Crystal; Space group; Case; Theory; Remark; Result
single K atom on suspended single-layer InSe with one V_Se in the top face; -; -; RPBE on r2SCAN+rVV10 geometries; the same calculation in r2SCAN+rVV10 missed its lab check; "binding energy at the most stable site, relative to the free atom (positive = bound) 1.89 eV; transition-state energy for penetration relative to the free atom 1.46 eV; energy change from an adatom on the pristine sheet to the most stable site -0.61 eV; energy change from an adatom on the pristine sheet to the transition state for crossing the sheet 2.74 eV"
Cu; Fm-3m; Mg_Cu + C_i defect complex, 108-site supercell, 4.04 Å apart, sharing 1 host neighbour, C beside 6 Cu; DFT (r2SCAN); not checked against measurements; binding energy (positive for attraction) 0.010 eV
single Sb atom on freestanding pristine graphene; -; -; rev-vdW-DF2 on r2SCAN+rVV10 geometries; the same calculation in r2SCAN+rVV10 missed its lab check; "binding energy at the most stable site, relative to the free atom (positive = bound) 0.18 eV; transition-state energy for penetration relative to the free atom 10.97 eV"
one Li atom on defect-free freestanding single-layer 1H-MoS2; -; -; RPBE on r2SCAN+rVV10 geometries; the same calculation in r2SCAN+rVV10 missed its lab check; "binding energy at the most stable site, relative to the free atom (positive = bound) 1.41 eV; transition-state energy for penetration relative to the free atom 2.91 eV"
one hafnium atom on an unsupported, defect-free monolayer of 1T-ZrS2; -; -; rev-vdW-DF2 on r2SCAN+rVV10 geometries; "the same calculation in r2SCAN+rVV10 missed its lab check; may not be converged"; "binding energy at the most stable site, relative to the free atom (positive = bound) 5.61 eV; transition-state energy for penetration relative to the free atom -3.60 eV"
one Cu atom on free-standing monolayer 1H-MoS2 with O in place of both S atoms of one column; -; -; RPBE on r2SCAN+rVV10 geometries; "the same calculation in r2SCAN+rVV10 missed its lab check; a site away from the opening is lower"; "binding energy at the most stable site, relative to the free atom (positive = bound) 0.60 eV; energy change from an adatom on the pristine sheet to the most stable site 0.18 eV"
one Co atom on free-standing monolayer 1T-ZrS2 with one S vacancy in the upper face; -; -; RPBE on r2SCAN+rVV10 geometries; the same calculation in r2SCAN+rVV10 missed its lab check; "binding energy at the most stable site, relative to the free atom (positive = bound) 4.11 eV; transition-state energy for penetration relative to the free atom -1.67 eV; energy change from an adatom on the pristine sheet to the most stable site -0.75 eV; energy change from an adatom on the pristine sheet to the transition state for crossing the sheet 1.69 eV"
free-standing h-BN monolayer with one B vacancy and one Ni adatom, at 4% biaxial tensile strain; -; -; r2SCAN+rVV10; this method missed its lab check; "binding energy at the most stable site, relative to the free atom (positive = bound) 8.13 eV; transition-state energy for penetration relative to the free atom -7.84 eV; relative energy of the deepest site (zero: Ni atom in its bulk) -3.28 eV; formation energy of the pass-through transition state, referenced to bulk Ni -2.99 eV; energy change from an adatom on the pristine sheet to the most stable site -7.17 eV; energy change from an adatom on the pristine sheet to the transition state for crossing the sheet -6.88 eV"
one Al atom on free-standing graphene with a single C vacancy whose 3 rim atoms are replaced by N; -; -; HSE06+rVV10 on r2SCAN+rVV10 geometries; the same calculation in r2SCAN+rVV10 missed its lab check; "binding energy at the most stable site, relative to the free atom (positive = bound) 5.77 eV; transition-state energy for penetration relative to the free atom -3.98 eV; energy change from an adatom on the pristine sheet to the most stable site -4.63 eV; energy change from an adatom on the pristine sheet to the transition state for crossing the sheet -2.84 eV"
single Rh adatom on free-standing monolayer h-BN with a six-atom ring vacancy; -; -; r2SCAN+rVV10; this method missed its lab check; "binding energy at the most stable site, relative to the free atom (positive = bound) 6.23 eV; relative energy of the deepest site (zero: Rh atom in its bulk) -0.44 eV; energy change from an adatom on the pristine sheet to the most stable site -5.23 eV"
one Nb atom on free-standing monolayer 1T-PtSe2 with one Se vacancy in the upper face; -; -; r2SCAN+rVV10; "this method missed its lab check; a lower state that displaces an atom of the sheet isn't counted"; "binding energy at the most stable site, relative to the free atom (positive = bound) 6.42 eV; relative energy of the deepest site (zero: Nb atom in its bulk) 0.35 eV"
Ru; P6_3/mmc; Al_Ru + H_i defect complex, 96-site supercell, 3.54 Å apart, sharing 2 host neighbours, H beside 6 Ru; PBEsol on rescaled r2SCAN geometries; not checked against measurements; binding energy (positive for attraction) 0.018 eV
one tungsten atom on an unsupported, defect-free monolayer of 1T-TiS2; -; -; HSE06+rVV10 on r2SCAN+rVV10 geometries; "the same calculation in r2SCAN+rVV10 missed its lab check; a lower state that displaces an atom of the sheet isn't counted"; binding energy at the most stable site, relative to the free atom (positive = bound) 5.28 eV
one Rh atom on free-standing monolayer 1H-MoS2 with one S vacancy in the upper face, at 6% biaxial tension; -; -; rev-vdW-DF2 on r2SCAN+rVV10 geometries; the same calculation in r2SCAN+rVV10 missed its lab check; "binding energy at the most stable site, relative to the free atom (positive = bound) 5.54 eV; transition-state energy for penetration relative to the free atom -4.19 eV; energy change from an adatom on the pristine sheet to the most stable site -1.80 eV; energy change from an adatom on the pristine sheet to the transition state for crossing the sheet -0.45 eV"
Bi adatom on a free-standing 1H-MoSe2 monolayer with a V_Se2 column vacancy (top and bottom Se of the same column missing); -; -; RPBE on r2SCAN+rVV10 geometries; the same calculation in r2SCAN+rVV10 missed its lab check; "binding energy at the most stable site, relative to the free atom (positive = bound) 1.77 eV; transition-state energy for penetration relative to the free atom 1.00 eV; energy change from an adatom on the pristine sheet to the most stable site -1.81 eV; energy change from an adatom on the pristine sheet to the transition state for crossing the sheet 0.96 eV"
single Ru atom on free-standing monolayer 1H-WSe2 with a single W vacancy; -; -; rev-vdW-DF2 on r2SCAN+rVV10 geometries; the same calculation in r2SCAN+rVV10 missed its lab check; "binding energy at the most stable site, relative to the free atom (positive = bound) 10.42 eV; energy change from an adatom on the pristine sheet to the most stable site -7.91 eV"
Cu adatom on a free-standing 1T-ZrS2 monolayer with a nearest-neighbour S divacancy across the layer, one vacancy in the top and one in the bottom face; -; -; rev-vdW-DF2 on r2SCAN+rVV10 geometries; "the same calculation in r2SCAN+rVV10 missed its lab check; the empty opening is metastable"; "binding energy at the most stable site, relative to the free atom (positive = bound) 3.38 eV; transition-state energy for penetration relative to the free atom -2.54 eV; energy change from an adatom on the pristine sheet to the most stable site -0.52 eV; energy change from an adatom on the pristine sheet to the transition state for crossing the sheet 0.32 eV"
Ca adatom on a free-standing 1H-TaS2 monolayer with a V_S2 column vacancy (top and bottom S of the same column missing); -; -; r2SCAN+rVV10 on rev-vdW-DF2 geometries; "this method missed its lab check; noisy, as this method makes the sheet falsely magnetic; a lower state that displaces an atom of the sheet isn't counted"; "binding energy at the most stable site, relative to the free atom (positive = bound) 4.85 eV; energy change from an adatom on the pristine sheet to the most stable site 0.14 eV"
one Zn atom on free-standing monolayer 1H-MoS2 with Nb in place of one Mo; -; -; rev-vdW-DF2 on r2SCAN+rVV10 geometries; the same calculation in r2SCAN+rVV10 missed its lab check; "binding energy at the most stable site, relative to the free atom (positive = bound) 0.52 eV; transition-state energy for penetration relative to the free atom 4.73 eV; energy change from an adatom on the pristine sheet to the most stable site -0.36 eV; energy change from an adatom on the pristine sheet to the transition state for crossing the sheet 4.89 eV"
Mo; Im-3m; Ti_Mo–Ti_Mo defect pair, 108-site supercell, 2.79 Å apart, on lattice sites 2.73 Å apart, sharing no host neighbours; DFT (r2SCAN); this method missed its lab check on indium's pairs in Cu and Ag; binding energy (positive for attraction) -0.235 eV
CuAl2; I4/mcm; Mo_Al + O_i defect complex, θ phase structure, 96-site supercell, 3.88 Å apart, sharing no host neighbours, O beside 4 Al; DFT (r2SCAN); "not checked against measurements; the interaction reaches far, so further shells and periodic images may matter"; binding energy (positive for attraction) -0.101 eV
single Ni adatom on free-standing pristine monolayer 1H-WSe2 under 6% biaxial tensile strain; -; -; r2SCAN+rVV10; this method missed its lab check; "binding energy at the most stable site, relative to the free atom (positive = bound) 3.83 eV; transition-state energy for penetration relative to the free atom -3.00 eV; relative energy of the deepest site (zero: Ni atom in its bulk) 1.02 eV; formation energy of the pass-through transition state, referenced to bulk Ni 1.85 eV"
one Ni atom on free-standing monolayer 1H-WS2 with two neighbouring empty S columns; -; -; rev-vdW-DF2 on r2SCAN+rVV10 geometries; the same calculation in r2SCAN+rVV10 missed its lab check; "binding energy at the most stable site, relative to the free atom (positive = bound) 4.36 eV; transition-state energy for penetration relative to the free atom -2.45 eV; energy change from an adatom on the pristine sheet to the most stable site -1.19 eV; energy change from an adatom on the pristine sheet to the transition state for crossing the sheet 0.71 eV"
one Ru adatom on freestanding intact graphene with the in-plane lattice expanded by 4% biaxially; -; -; r2SCAN+rVV10; this method missed its lab check; "binding energy at the most stable site, relative to the free atom (positive = bound) 1.96 eV; transition-state energy for penetration relative to the free atom 4.41 eV; relative energy of the deepest site (zero: Ru atom in its bulk) 4.72 eV; formation energy of the pass-through transition state, referenced to bulk Ru 11.08 eV"